## InGaAs (68.75% In)/In$_{0.1875}$Al$_{0.8125}$As$_{0.875}$Sb$_{0.125}$ (substrate: InP(001))
HSE06 + SOC results
conduction band step from In$_{0.6875}$Ga$_{0.3125}$As to In$_{0.1875}$Al$_{0.8125}$As$_{0.875}$Sb$_{0.125}$: 0.939 eV
valence band step from In$_{0.1875}$Al$_{0.8125}$As$_{0.875}$Sb$_{0.125}$ to In$_{0.6875}$Ga$_{0.3125}$As: 0.260 eV
calculated bandgap of In$_{0.6875}$Ga$_{0.3125}$As: 0.477 eV
calculated bandgap of In$_{0.1875}$Al$_{0.8125}$As$_{0.875}$Sb$_{0.125}$: 1.68 eV

## monolayer TiS3 on Ta2Se
r2SCAN+rVV10 results
unrelaxed work of separation W$_{sep}$: 0.460 J/m²
interface distance d: 3.05 Å
WF of the contact: 3.74 eV
ΔE$_{vac}$ on adding the sheet: 1.24 eV

## tetragonal BaTiO$_{3}$(110) on a Ca$_{3}$WO$_{6}$(010) substrate, lattice match 2
r2SCAN+rVV10 with HSE06 band edges results
valence band step from Ca$_{3}$WO$_{6}$ to BaTiO$_{3}$: 0.394 eV
conduction band step from Ca$_{3}$WO$_{6}$ to BaTiO$_{3}$: -0.941 eV

## Ag(100)/1L MoSi$_{2}$N$_{4}$
r2SCAN+rVV10 with HSE06 band edges results
remark: this method failed a lab check: a barrier's change between two contacts, against spectra
E$_{c}$ − E$_{F}$ at the interface: 0.114 eV
E$_{F}$ − E$_{v}$ at the interface: 2.26 eV

## Fm-3m Li2S(110) on P63mc GaN(11-20)
r2SCAN+rVV10 results
work per unit area to separate the interface into two free surfaces: 0.992 J/m²
shortest nearest-neighbour distance across the interface: 1.95 Å
dipole-induced potential shift at the interface: -1.03 eV

## P42/mnm GeO2(100) on Fd-3m Si(100)
r2SCAN+rVV10 results
shortest nearest-neighbour distance across the interface: 1.68 Å
dipole-induced potential shift at the interface: 1.07 eV

## CrIr on an amorphous HfSiO$_{4}$ substrate
r²SCAN results
remark: a learned potential made the glass
vacuum work function of the separated metal slab: 4.50 eV
unrelaxed work of separation: 1.41 J/m²

## Fm-3m Rb2O(100) on Pnna GeAsSe(001)
r2SCAN+rVV10 with HSE06 band edges results
valence band step from GeAsSe to Rb$_{2}$O: 1.28 eV
conduction band step from GeAsSe to Rb$_{2}$O: 1.75 eV